When CoO in F-43m (spins tetrahedral) is calculated with rVV10 (remark: doubtful), the total energy relative to the calculation initialised with parallel magnetic moments is -122.9 meV per Co atom.

We ran PBEsol on CoIrAl in F-43m (spins up-up-down) (remark: doubtful) and found that its total energy relative to the calculation initialised with parallel magnetic moments is 132.7 meV per Co atom.

We ran HSE06 on hexagonal PdCo₃ in P6₃/mmc (magnetic moments in a 120° arrangement) (remark: doubtful) and found that its total energy relative to the calculation initialised with parallel magnetic moments is 324.1 meV per Co atom.

We ran LDA (VWN) on tetragonal Co₄Si in I4/m (↑↑↓ spin order) (remark: doubtful) and found that its total energy relative to the calculation initialised with parallel magnetic moments is 5.818 meV per Co atom.

When PdF2-type cobalt difluoride (↑↑↓↓) is calculated with r²SCAN (remark: doubtful: the cells may be in different spin or electronic states, so their differences needn't come from the stated change), the total energy relative to the calculation initialised with parallel magnetic moments is -405.2 meV per Co atom.

We ran PBEsol on orthorhombic Ir₅Co in Amm2 (↑↑↓↓) (remark: doubtful) and found that its total energy relative to the calculation initialised with parallel magnetic moments is 5.885 meV per Co atom.

When monoclinic Na₂CoF₂Cl₂ in C2/m (↑↑↓↓) is calculated with PBEsol (remark: doubtful: the cells may be in different spin or electronic states, so their differences needn't come from the stated change), the total energy relative to the calculation initialised with parallel magnetic moments is -41.16 meV per Co atom.

We ran HSE06 on tetragonal Ir₂CoPt in P4mm (spiral magnetic structure, 90° turn angle) (remark: doubtful) and found that its total energy relative to the calculation initialised with parallel magnetic moments is 17.95 meV per Co atom.

We ran PBEsol on rhombohedral Co₂AgCu in R3̄m (↑↑↓↓) (remark: doubtful) and found that its total energy relative to the calculation initialised with parallel magnetic moments is 163.2 meV per Co atom.

We ran PBE0 on defect chalcopyrite cobalt thiogallate (↑↑↓ spin order) (remark: doubtful: the k-mesh, or the interpolation on it, may be too coarse) and found that its total energy relative to the calculation initialised with parallel magnetic moments is 0.948 meV per Co atom.

When orthorhombic RuIr₂Co in Pmmm (↑↑↓ spin order) is calculated with LDA (remark: doubtful), the total energy relative to the calculation initialised with parallel magnetic moments is 10.91 meV per Co atom.

When tetragonal cobalt oxyfluoride in P4₁2₁2 (↑↑↓↓) is calculated with LDA (remark: doubtful), the total energy relative to the calculation initialised with parallel magnetic moments is 20.61 meV per Co atom.

When rhombohedral Ca₂Co₃Cd in R3̄m (↑↑↓ spin order) is calculated with PBEsol, the total energy relative to the calculation initialised with parallel magnetic moments is 127.7 meV per Co atom.

We ran HISS on orthorhombic MoCoPt₂ in Pmm2 (+−+− spin arrangement) (remark: doubtful) and found that its total energy relative to the calculation initialised with parallel magnetic moments is -16.22 meV per Co atom.

We ran LDA on cubic Co₄CuIn in F4̄3m (noncollinear tetrahedral spin configuration) (remark: doubtful: the result may owe much to the strain of another method's geometry) and found that its total energy relative to the calculation initialised with parallel magnetic moments is 100.5 meV per Co atom.

We ran PBEsol on Ir3Co in C2/m (spins 120° spiral) (remark: doubtful) and found that its total energy relative to the calculation initialised with parallel magnetic moments is 31.50 meV per Co atom.

We ran LDA on orthorhombic CoPd₂ in Immm (+−+− spin arrangement) (remark: doubtful) and found that its total energy relative to the calculation initialised with parallel magnetic moments is 111.3 meV per Co atom.

When cubic PtCo₂ in Fd3̄m (↑↑↓↓) is calculated with r²SCAN (remark: doubtful), the total energy relative to the calculation initialised with parallel magnetic moments is 358.7 meV per Co atom.

We ran PBEsol+U on monoclinic cobalt metaborate in C2/c (+−+− spin arrangement) (remark: doubtful: the cells may be in different spin or electronic states, so their differences needn't come from the stated change) and found that its total energy relative to the calculation initialised with parallel magnetic moments is -228.5 meV per Co atom.

We ran PBEsol on YCo3Ni2 in P6/mmm (spins up-up-down) (remark: doubtful) and found that its total energy relative to the calculation initialised with parallel magnetic moments is 87.35 meV per Co atom.

We ran PBEsol on rhombohedral Rh₄CoSi₂ in R3̄m (spiral magnetic structure, 120° turn angle) (remark: doubtful) and found that its total energy relative to the calculation initialised with parallel magnetic moments is -9.692 meV per Co atom.

When monoclinic Co₂PdCu₂ in C2/m (↑↑↓ spin order) is calculated with PBEsol (remark: doubtful), the total energy relative to the calculation initialised with parallel magnetic moments is 139.8 meV per Co atom.

When tetragonal ScPtCo₂ in P4/mmm (+−+− spin arrangement) is calculated with HISS (remark: doubtful), the total energy relative to the calculation initialised with parallel magnetic moments is -84.40 meV per Co atom.